First-principles data

IrO3 (Cmcm) was studied in r2SCAN+rVV10, where its density equals 8.48 g cm⁻³, its atomization energy per atom equals 4.52 eV per atom and its DOS at the Fermi level equals 0.551 per eV per atom.